- SnHfSi2O8 (P-1, #2): SevenNet-l3i5 (machine-learned potential) formation energy -2.5 eV atom⁻¹
- PdSeO4 (C2/c, #15), Ag atom occupying a Pd lattice site (Ag_Pd), dopant: Ag, 16.7%: PBEsol total magnetization of the cell 0.999 μB, highest spin magnetic moment among all atomic sites 0.378 μB
- (100) BaSi surface (Cmcm, #63), d_slab = 9.9 Å: r2SCAN+D3(BJ) work function Φ 2.8 eV
- BaSrTi2O6 (Amm2): PBE a 3.960 Å, b 7.925 Å, c lattice constant 8.214 Å, ρ 5.368 g cm⁻³, average distance from each atom to its closest neighbor 2.078 Å, average distance from Ti to its 5 nearest neighbors 1.959 Å
- Sn2GeSi (P-4m2, #115), neutral Sn-on-Ge antisite defect (Sn_Ge), 32-atom supercell at +0.5% (001) epitaxial strain: PBEsol mean outward relaxation of the nearest neighbours around the defect 0.127 Å, largest host-atom relaxation distance 0.127 Å
- (11-20) AlGaN2 surface (P3m1, #156), d_slab = 9.4 Å: PBE0@PBE computed energy band gap 4.3 eV
- (11-20) In2PSb surface (R3m, #160), d_slab = 8.8 Å: PBE (remark: doubtful: it includes the strain energy of another functional's geometry) E_surf 0.4 J m-2
- (111) TiGa3 surface (Pm-3m, #221), d_slab = 6.8 Å: LDA work function Φ 4.5 eV
- HfZrN2 (Pmmn): PBEsol a 3.143 Å, b 5.413 Å, c lattice constant 5.447 Å, ρ 10.67 g cm⁻³, average distance from each atom to its closest neighbor 2.251 Å, shortest nearest-neighbor distance 2.242 Å
- ZnAl2P2I2 (Fmm2, #42), ultrathin sheet, 1 ML: PBE+D3(BJ) formation energy -0.3 eV atom⁻¹
- (010) HfSiO4 surface (Cmmm, #65), d_slab = 12.9 Å: BLYP E_vac − E_CBM 5.3 eV
- (0001) RuCo2 surface (P-3m1, #164), d_slab = 12.2 Å: PBE (remark: not the ground state; doubtful: it includes the strain energy of another functional's geometry) E_surf 2.3 J m-2
- (110) rock-salt CsF surface (Fm-3m, #225), d_slab = 17.1 Å: HSE06 computed Eg^dir 5.729 eV
- (100) theta-Al2O3 surface, d_slab = 22.7 Å: LDA computed Eg^dir 4.691 eV [expt.: bulk Al2O3 (α (corundum), R-3c): band gap 9.0 eV (approximate value)]
- Hf6O (P-31c, #163), neutral native O interstitial (O_i), Hf-rich limit, 42-atom supercell: PBEsol energy of formation 0.6 eV
- W2MoReS8 (Pmm2, #25): rev-vdW-DF2 formation energy -0.8 eV atom⁻¹